Computed values

Calculations on Ta2MnCo3 (P63/mmc) with r²SCAN+rVV10 yield a shear modulus of 94 GPa and a Young's modulus of 240 GPa.
With r2SCAN, we obtain for Ni6ZnSn (P-6m2) a shear modulus of 75 GPa and a Young's modulus of 198 GPa.
Calculations on MnBe4Al (P63mc) with r2SCAN yield a shear modulus of 133 GPa and a Young's modulus of 292 GPa.
Calculations on ordered Ta0.125Nb0.875Mn2Sn (F-43m) with r2SCAN yield a shear modulus of 50 GPa and a Young's modulus of 128 GPa.
Calculations on sodium zinc antimonide (P4/nmm) with r²SCAN+rVV10 yield a shear modulus of 16 GPa and a Young's modulus of 42 GPa.
With r2SCAN, we obtain for SiB20P20 (I41md) a shear modulus of 169 GPa and a Young's modulus of 379 GPa.
Calculations on Co3Rh5 (C2/m) with PBEsol yield a shear modulus of 88 GPa and a Young's modulus of 238 GPa.
Calculations on Mn9Rh9C2 (P42/m) with r2SCAN yield a shear modulus of 88.4 GPa and a Young's modulus of 229 GPa.